Within r2SCAN, YCoIn5 [P4/mmm] (+2.4% uniaxial strain parallel to [001]) is found to have a mean lateral strain ε_lat of -0.612 %.

HgZn4Te5 [R3m] (+1% uniaxial strain along [0001]) was studied in r2SCAN, where its mean lateral strain ε_lat equals -0.242 %.

Within r2SCAN, Ir7RhNi2 [P3m1] (-1.5% uniaxial strain parallel to [0001]) is found to have a mean lateral strain ε_lat of 0.460 %.

Within PBEsol, Mg6MnAs2 [P-62m] (+0.75% uniaxial strain along [0001]) is found to have a mean lateral strain ε_lat of -0.221 %.

ZnS (zinc(II) sulfide) [P63mc] (+2.25% uniaxial strain parallel to [1-100]) was studied in r2SCAN, where its mean lateral strain ε_lat equals -0.642 %.

Within r2SCAN+D3(BJ), TaW2SnS8 [P3m1] (+3% uniaxial strain parallel to [11-20]) is found to have a mean lateral strain ε_lat of -0.621 %.

Co2Cu5Al [R-3m] (+0.75% uniaxial strain parallel to [0001]) was studied in PBEsol, where its mean lateral strain ε_lat equals -0.166 %.

MgZnSe2 [P3m1] (+3% uniaxial strain along [0001]) was studied in r2SCAN, where its mean lateral strain ε_lat equals -0.748 %.